At the one-shot HSE06 on r2SCAN+rVV10 orbitals and geometries level, a free-standing (011) film of 8 cation layers cut from polar orthorhombic (Pca21) HfO2 (polar axis c, with 1 × (NH2⁻ added on the positive face and H⁺ added on the negative face) per 37 Å² cell) (remark: this method missed its lab check; sensitive to the arrangement of H; the k-mesh can miss a band edge) shows a bulk-referenced ionization potential of the positively polarized surface of 7.91 eV and a depth of the bulk valence band maximum below the vacuum level of the negative polar face of 6.95 eV.

At the r2SCAN+rVV10 level, a free-standing (101) film of 16 cation layers cut from polar orthorhombic (Pca21) ZrO2 (polar axis c, bare, faces named by its polarization as cut) (remark: not checked against measurements; the film left that phase as it relaxed, and what it became depends on the search; the k-mesh can miss a band edge) shows an IE (positive polar face) of 6.42 eV, an ionisation energy I of the surface with negative bound charge of 6.41 eV, an E_vac − E_CBM at the positive polar face of 2.43 eV, an electron affinity of the negative polar surface of 2.43 eV and a calculated energy gap (counting any surface states) of 4.0 eV.

At the HSE06 on r2SCAN+rVV10 geometries level, a free-standing (100) slab of antipolar orthorhombic (Pbca) Hf0.5Zr0.5O2 with 4 cation layers (indexed with a = 10.0 Å, b = 5.2 Å, c = 5.1 Å, alternating Hf/Zr layers, no adsorbates) (remark: this method missed its lab check; the k-mesh can miss a band edge) shows an IP (bulk VBM, average of both sides) of 8.59 eV.